DFT results

| compound | symmetry | system | theory | remark | ionization energy [eV] |
|---|---|---|---|---|---|
| orthorhombic Zn₂NBr | Pna2₁ | (100) surface plane, 9.3 Å thick layer | HISS+SOC | - | 6.73 |
| tetragonal KInTe₂ | I4/mcm | (100) surface plane, 8.6 Å thick layer | DFT-PBEsol | - | 5.45 |
| RbInPo | Cmcm | (001) surface, 8.3 Å film | DFT-HSE06 | - | 3.73 |
| perovskite cadmium metastannate | - | (100) surface plane, 8.4 Å thick layer | HSEsol | - | 7.33 |
| orthorhombic Ga₂MnWO₈ | Cmmm | (100) surface plane, 9.5 Å thick layer | HSEsol | - | 7.71 |
| YTlGeBr6 | P312 | (11-20) surface, 3.6 Å film | DFT (LDA) | doubtful: the cell's symmetry or starting geometry may have kept it from a lower structure | 6.84 |
| Hf2PtNiSi2 | R3m | (11-20) surface, 10.4 Å film | DFT-HSE06 | - | 4.14 |
| MgS2 | Pa-3 | (110) surface, 8.6 Å film | DFT-r2SCAN | - | 5.55 |
| rhombohedral potassium hexafluoroarsenate(V) (KAsF₆) | R-3m | (11-20) surface plane, 11.2 Å thick layer | DFT-HSE06 | - | 11.24 |
| tetragonal vanadium oxyphosphate (VPO₅) | P4/nmm | two-dimensional (2D) nanosheet, layer count 2 | TASK | - | 8.04 |
| wurtzite indium monobismuthide | - | (11-20) surface plane, 9.5 Å thick layer | WC | - | 4.25 |
| tetragonal vanadium(IV) oxide (VO₂) | I4/m | (100) surface plane, 10.0 Å thick layer | HSE03 | - | 6.81 |
| trigonal LiLuSTe | P3m1 | (11-20) surface plane, 6.1 Å thick layer | DFT (LDA) | - | 5.21 |
| trigonal TiP₂O₆F₂ | P-3m1 | two-dimensional (2D) nanosheet, layer count 3 | mTASK | - | 8.10 |
| AlSnO3 | P-31m | (10-10) surface, 8.6 Å film | DFT (LDA) | - | 7.34 |
| monoclinic ZnSeF | C2 | (100) surface plane, 13.6 Å thick layer | DFT-r2SCAN | - | 6.01 |